First-principles data

Within rMS-RPBEl, MgLa2FeSe3S3 in R3 (remark: doubtful: it includes the strain energy of another functional's geometry) is found to have a mixing enthalpy with respect to R$\bar{3}$ MgLa$_2$FeS$_6$ and R$\bar{3}$ MgLa$_2$FeSe$_6$ of 7.734 meV atom⁻¹.